Task: estimate the r²SCAN result for CaTl2MoWO8 [R3m].
Answer: hole mass (harmonic mean over directions) 1.232 m_e

Q: What does DFT-LDA give for SrSnTi2O6 (strontium tin titanium oxide) [R3, No. 146] (on the lattice of SrSnHf2O6)?
A: The hole mass (harmonic mean over directions) is 1.331 m_e.

Q: What does r²SCAN give for Mg2RuH6 (magnesium ruthenium hydride) [Fm-3m, No. 225] (at 3 GPa) (remark: doubtful)?
A: The hole mass (harmonic mean over directions) is 7.307 m_e.

Task: estimate the r²SCAN result for BaCaBiF (barium calcium bismuth fluoride) [P4/nmm, No. 129] (remark: doubtful).
Answer: hole mass (harmonic mean over directions) 0.932 m_e